DFT results

m-ZrO2(-111) hydroxylated with 4.5 bridging OH nm⁻², reaction C2H3O2* + H2 → AcOH + H* at a full inhibitor layer of acetic acid (bound by AcOH + OH* → C2H3O2* + H2O; 4.5 per nm²), A = 1.33 nm² per cell by optB88-vdW//r2SCAN+rVV10 (remark: r2SCAN+rVV10 missed its lab check on layers' densities and losses; an unconfirmed saddle) -> E_a from the adsorbed state 1.19 eV, transition-state energy referenced to the reactants at infinite separation 0.96 eV
InAs (indium(III) arsenide), Ti-on-In substitution (TiIn), 1E20 defects/cc, defect charge +1, free-carrier scattering off by HSE06 (partly with r2SCAN force constants) + T-matrix and Boltzmann transport (remark: the same calculation in r2SCAN missed its lab check on dopants that give free carriers) -> lattice thermal conductivity at 300 K with defect scattering from the mass difference only 23.3 W/m·K
hydroxylated rutile SnO2(110) with 4.7 terminal OH and 4.7 bridging OH per nm², with WF6 adsorbed, intact molecule, surface coverage 0.78 nm^-2 by HSE06-D3//r2SCAN+rVV10 (remark: not checked against measurements; depends on the slab's thickness) -> E_slab+ads − E_slab − E_ads,free -0.58 eV
Al3Sc (scandium trialuminide) [Pm-3m, cubic], freestanding 1.02-nm-thick (100)-oriented thin film, 5 atomic planes, Al termination on each side, ordered N adsorption on the top surface at 6 atoms nm⁻², [011] transport at 300 K by RPBE on rescaled r2SCAN geometries (remark: not checked against measurements) -> width-normalised ballistic conductance for a chemical potential shift of -0.2 eV 6.93 G₀/nm, width-normalised ballistic conductance for a chemical potential shift of -0.1 eV 6.65 G₀/nm, width-normalised ballistic conductance for a chemical potential shift of +0.1 eV 5.07 G₀/nm, width-normalised ballistic conductance for a chemical potential shift of +0.2 eV 4.72 G₀/nm
ScF3(100) at its fivefold site, reaction Sc(Me2amd)2* + F* → Sc vacancy + ScF(Me2amd)2(g) (Me2amd = N,N'-dimethylacetamidinate) at a top Sc atom (originally bonded to 5 F), 1.62 nm² cell by RPBE//r2SCAN+rVV10 (remark: not checked against measurements; a state may be metastable; crowded by its periodic images; the vacancy's form may be peculiar to r2SCAN+rVV10) -> energy cost of releasing the etch product from the surface into the gas phase 2.26 eV
rocksalt-structured GaN with substitutional Sc at a cation fraction of 8.33%, 0 GPa, Ga44Sc4N48 quasirandom supercell, single configuration by r2SCAN+rVV10 -> unit-cell parameter a 4.237 Å
hydroxylated (0001) surface of α-quartz SiO2 with 9.7 geminal Si-OH groups per nm², etch step (*O)SiF3 + HCl(g) + H2O(g) → *OH + H2O(g) + SiClF3(g) (HCl breaking the last Si-O back bond, with H2O as the proton's relay; once the site has reacted with 1 HF), simulation cell of 1.44 nm² by rev-vdW-DF2//r2SCAN+rVV10 (remark: not checked against measurements; a better way to the gas may need less) -> total desorption energy of the two gaseous products 1.27 eV
benzotriazole adsorbed on bare C54-TiSi2(001), intact molecule, surface coverage 0.64 nm^-2 by optB88-vdW (remark: the thin slab distorts; the surface is metastable, as it has a lower form) -> d_min(N_ads-Ti_surf) 2.16 Å
perovskite SrTiO3, (110) film clamped to the lattice of SrNbO3, space group Cc, pseudocubic axes a ≤ b by PBEsol on r2SCAN+rVV10 geometries (remark: not checked against measurements) -> average Born effective charge of Sr along the a axis 2.54 e, bb component of the Born effective charge tensor averaged over Sr sites 2.54 e, average Born effective charge of Sr along the c axis 2.60 e, average Born effective charge of Ti along the a axis 6.58 e, bb component of the Born effective charge tensor averaged over Ti sites 6.58 e, average Born effective charge of Ti along the c axis 5.86 e
amorphous indium-zinc oxide (5:1 In:Zn), O atom (bonded to 3 In and 1 Zn; 3.56 Å from the defect) at interstitial H (charge +1; as a hydroxyl; nearest metals Zn at 2.2 Å, In at 2.5 Å, In at 2.5 Å, Zn at 2.7 Å and In at 2.8 Å) by HSE06 on r2SCAN geometries (remark: such values missed their lab check; a learned potential made the glass; the sign means little, as η is near 1) -> ¹⁷O NMR quadrupolar coupling parameter C_Q 1.46 MHz
amorphous multicomponent oxide with In, Ga and Zn cations in a mole ratio of 1:1:4, O atom (bonded to 2 In and 2 Zn; 3.02 Å from the defect) at interstitial H (charge -1; as a hydroxyl; nearest metals Zn at 2.4 Å, Zn at 2.4 Å, Ga at 3.1 Å, In at 3.4 Å and Ga at 3.4 Å) by HSE06 on r2SCAN geometries (remark: such values missed their lab check; a learned potential made the glass; metals trap two of the electrons, and in HSE06 such forms are almost never as stable as charge +1) -> ¹⁷O NMR quadrupolar coupling parameter C_Q -3.28 MHz
gas-phase dissociative ionization e⁻ + SiF(NMe2)2 → Si(NMe2)2⁺ + F + 2 e⁻ by r2SCAN-D4//ωB97X-D3(BJ) (remark: not checked against measurements) -> thermodynamic threshold energy at 0 K 12.12 eV
elementary step (CH3)3CNH2* + * → (CH3)3CNH* + H* on tetragonal MoSi2(112) with Si termination by rev-vdW-DF2 (remark: this method missed its lab check) -> activation barrier relative to the adsorbed reactant 1.01 eV, apparent activation energy relative to the gas-phase reactant -0.36 eV
amorphous multicomponent oxide with In, Ga and Zn cations in a mole ratio of 5:1:6, Zn atom (bonded to 3 O; to 4 O without the defect; 3.19 Å from the defect) at an O vacancy (charge +2; the missing O was bonded to 1 In, 1 Ga and 1 Zn; nearest metals Zn at 2.4 Å, Ga at 2.7 Å, In at 2.8 Å, Zn at 3.2 Å and Zn at 3.3 Å) by HSE06 on r2SCAN geometries (remark: such values missed their lab check; a learned potential made the glass) -> ⁶⁷Zn NMR quadrupolar coupling parameter C_Q 57.2 MHz
a 2-atom In cluster on bare TiN(111), ending in Ti, lowest form found, unreacted with the surface by RPBE (remark: the same calculation in r2SCAN+rVV10 missed its lab check; the program warned about an electronic state; the slab's magnetism may be an artefact) -> average adatom–adatom binding energy per atom of the cluster, isolated-adatom reference (positive = attractive) 0.09 eV, reaction energy for cluster(N) → cluster(N−1) + isolated adatom, all adsorbed 0.17 eV
surface reaction MoO2(C2H5)F_ads → MoO2(C2H4)F_ads + H_ads on single-crystal Mo(110) by harmonic transition-state theory on RPBE//rev-vdW-DF2 -> log10(k_f/s⁻¹) at 200 °C 6.3, log10(k_f/s⁻¹) at 300 °C 7.4, log10(k_f/s⁻¹) at 400 °C 8.2, log10(k_rev/s⁻¹) at 300 °C, per site at unit coverages 2.3